Simulation summary

According to r2SCAN meta-GGA, substitutional Se on the O site (Se_O) (site 1 of 4) in Ba2Nb5O9 [P4/mmm] (substitution level 1/18) has an average DOS within approximately ±0.4 eV of the Fermi level of 0.245 states/eV per atom.

At the HSE06 hybrid DFT level, substitutional In on the Pd site (In_Pd) in BaGa6Pd [P4/mmm] (substitution level 1/4) shows an average DOS within approximately ±0.4 eV of the Fermi level of 0.257 states/eV per atom.

According to r2SCAN meta-GGA, a neutral Y monovacancy (V_Y) in HfPt3Si4Y2 [P-4m2] (periodic cell with 30 atoms) has an average DOS within approximately ±0.4 eV of the Fermi level of 0.373 states/eV per atom.

According to r2SCAN meta-GGA, Ga substituting for Au (11-fold site) in CoAu2In2 [P3m1] (1 in 12) (remark: doubtful) has an average DOS within approximately ±0.4 eV of the Fermi level of 0.419 states/eV per atom, a spin polarisation in the vicinity of the Fermi level of -40.01 % and a net magnetic moment of the simulation cell (spin only) of 9.424 μB.